First-principles data

Q: What does r2SCAN meta-GGA give for Ba2Cu2Al in Immm, orthorhombic?
A: The width of hyperbolic range is 0.00 eV and the mean interband ε2 from 800 to 2500 nm is 28.

Task: estimate the r2SCAN meta-GGA result for VW2Mo2 in C2/m.
Answer: width of hyperbolic range 0.00 eV and mean interband ε2 from 800 to 2500 nm 37

Task: estimate the r2SCAN meta-GGA result for In2Ga6Al in Cmmm, orthorhombic.
Answer: width of hyperbolic range 0.00 eV and mean interband ε2 from 800 to 2500 nm 88

Q: What does r2SCAN meta-GGA give for Ta6MoOs in I4/mmm, tetragonal?
A: The width of hyperbolic range is 0.00 eV and the mean interband ε2 from 800 to 2500 nm is 25.

Q: What does r2SCAN meta-GGA give for Y5Rh4Zn in P4/mmm, tetragonal?
A: The width of hyperbolic range is 0.00 eV and the mean interband ε2 from 800 to 2500 nm is 38.

Task: estimate the r2SCAN meta-GGA result for AgAu3Sn2 in Cmcm.
Answer: width of hyperbolic range 0.00 eV and mean interband ε2 from 800 to 2500 nm 49

Q: What does r2SCAN meta-GGA give for AuTi4N2S in P-6m2, hexagonal?
A: The width of hyperbolic range is 0.00 eV and the mean interband ε2 from 800 to 2500 nm is 44.

Task: estimate the r2SCAN meta-GGA result for Ti6V7 in R-3m.
Answer: width of hyperbolic range 0.00 eV and mean interband ε2 from 800 to 2500 nm 54

Task: estimate the r2SCAN meta-GGA result for WMo5Rh6 in Cmmm, orthorhombic.
Answer: width of hyperbolic range 0.00 eV and mean interband ε2 from 800 to 2500 nm 39

Task: estimate the r2SCAN meta-GGA result for TaPd6Pt in I4/mmm, tetragonal.
Answer: width of hyperbolic range 0.00 eV and mean interband ε2 from 800 to 2500 nm 51

Task: estimate the r2SCAN meta-GGA result for TiFe4Ga3 in Pmmm, orthorhombic.
Answer: width of hyperbolic range 0.00 eV and mean interband ε2 from 800 to 2500 nm 45

Task: estimate the r2SCAN meta-GGA result for NbNi6Al in P4/mmm.
Answer: width of hyperbolic range 0.00 eV and mean interband ε2 from 800 to 2500 nm 48

Q: What does r2SCAN meta-GGA give for Fe2Ni in P-3m1, trigonal?
A: The width of hyperbolic range is 0.00 eV and the mean interband ε2 from 800 to 2500 nm is 20.

Task: estimate the r2SCAN+rVV10 result for PtIn6Bi2 in P-62m, hexagonal.
Answer: width of hyperbolic range 0.00 eV and mean interband ε2 from 800 to 2500 nm 68

Task: estimate the r2SCAN meta-GGA result for Ni5CuB2 in Immm, orthorhombic.
Answer: width of hyperbolic range 0.00 eV and mean interband ε2 from 800 to 2500 nm 43

Task: estimate the r2SCAN meta-GGA result for ZrCu4 in I4/m, tetragonal.
Answer: width of hyperbolic range 0.00 eV and mean interband ε2 from 800 to 2500 nm 34

Task: estimate the r2SCAN meta-GGA result for Pd5AgP2 in Immm.
Answer: width of hyperbolic range 0.00 eV and mean interband ε2 from 800 to 2500 nm 37

Task: estimate the r2SCAN meta-GGA result for Ba2Pt5Au5 in Pmmm, orthorhombic.
Answer: width of hyperbolic range 0.00 eV and mean interband ε2 from 800 to 2500 nm 21

Q: What does r2SCAN meta-GGA give for Ca2MgAu4Si3 in P-4m2, tetragonal?
A: The width of hyperbolic range is 0.00 eV and the mean interband ε2 from 800 to 2500 nm is 24.

Q: What does r2SCAN meta-GGA give for Y4NiAl in P2_1/m, monoclinic?
A: The width of hyperbolic range is 0.00 eV and the mean interband ε2 from 800 to 2500 nm is 37.

Task: estimate the r2SCAN meta-GGA result for Hf2ZnIn in P4/mmm, tetragonal.
Answer: width of hyperbolic range 0.00 eV and mean interband ε2 from 800 to 2500 nm 31

Q: What does r2SCAN meta-GGA give for HfTa2Mo3 in P4/mmm, tetragonal?
A: The width of hyperbolic range is 0.00 eV and the mean interband ε2 from 800 to 2500 nm is 36.

Q: What does r2SCAN meta-GGA give for NiSn in P6/mmm, hexagonal?
A: The width of hyperbolic range is 0.00 eV and the mean interband ε2 from 800 to 2500 nm is 34.

Task: estimate the r2SCAN meta-GGA result for SrIn4 in C2/m.
Answer: width of hyperbolic range 0.00 eV and mean interband ε2 from 800 to 2500 nm 45

Q: What does r2SCAN meta-GGA give for Sc2TiTaN4 in P2/m, monoclinic?
A: The width of hyperbolic range is 0.04 eV and the mean interband ε2 from 800 to 2500 nm is 16.

Task: estimate the r2SCAN+U result for NiAuO2 in R-3m, rhombohedral.
Answer: width of hyperbolic range 0.00 eV and mean interband ε2 from 800 to 2500 nm 6.0

Task: estimate the r2SCAN meta-GGA result for LaNiIn4 in Cmcm, orthorhombic.
Answer: width of hyperbolic range 0.00 eV and mean interband ε2 from 800 to 2500 nm 45

Q: What does r2SCAN meta-GGA give for Ca2Ni4GaSi3 in P-4m2, tetragonal?
A: The width of hyperbolic range is 0.00 eV and the mean interband ε2 from 800 to 2500 nm is 35.

Q: What does r2SCAN meta-GGA give for Mg2Rh2AgZn5 in P4/mbm, tetragonal?
A: The width of hyperbolic range is 0.00 eV and the mean interband ε2 from 800 to 2500 nm is 52.

Q: What does r2SCAN meta-GGA give for Ca2Pt3Ga4Ge in P-4m2, tetragonal?
A: The width of hyperbolic range is 0.00 eV and the mean interband ε2 from 800 to 2500 nm is 40.

Q: What does r2SCAN meta-GGA give for Li2Au4AlSn in R-3m, rhombohedral?
A: The width of hyperbolic range is 0.00 eV and the mean interband ε2 from 800 to 2500 nm is 39.

Q: What does r2SCAN meta-GGA give for CaAg2Ga4 in C2/m, monoclinic?
A: The width of hyperbolic range is 0.00 eV and the mean interband ε2 from 800 to 2500 nm is 46.